Computed values

1L-NbOBr2 in the NbOI2-type phase, non-polar counterpart constrained to the polar unit cell, with -4% strain applied biaxially
functional: PBEsol
remark: not checked against measurements; it has no polar well
energy relative to the polar phase: 0.0 meV per 8-atom cell

an NbOI2-type monolayer of NbOCl2, at +2% strain along the halogen-bridged axis with the other axis held, in a form with the cell's two metals shifted opposite ways, on the polar form's lattice
functional: r2SCAN+rVV10
remark: not checked against measurements
energy relative to the polar phase: 7.16 meV per 8-atom cell

single-layer NbOI2 with the NbOI2 structure, in a form with the cell's two metals shifted opposite ways, on the polar form's lattice
functional: r²SCAN
remark: not checked against measurements
energy relative to the polar phase: 5.20 meV per 8-atom cell